| crystal | symmetry | system | theory | resistivity at 300 K of a square wire 8 nm wide in r2SCAN, with any correction for spin-orbit coupling [μΩ cm] |
|---|---|---|---|---|
| cubic Li2ZnGa | F-43m, No. 216 | spin-orbit: if heavy | r2SCAN meta-GGA | 19.8 |
| LiC6 | P6/mmm | spin-orbit: if heavy | r2SCAN meta-GGA | 11.0 |
| cubic Rh3In3Ge4 | Im-3m, No. 229 | spin-orbit: if heavy | r2SCAN meta-GGA | 62.0 |
| orthorhombic NiGe | - | spin-orbit: if heavy | r2SCAN meta-GGA | 20.1 |
| tetragonal Pd2Ag2Zn | I4/mmm, No. 139 | spin-orbit: if heavy | r2SCAN meta-GGA | 19.1 |
| cubic Co2Be11 | I-43m, No. 217 | spin-orbit: if heavy | r2SCAN meta-GGA | 52.2 |
| CoNi2Si6 | Immm | spin-orbit: if heavy | r2SCAN meta-GGA | 22.4 |
| tetragonal SrAl3Si | I4mm, No. 107 | spin-orbit: if heavy | r2SCAN meta-GGA | 26.1 |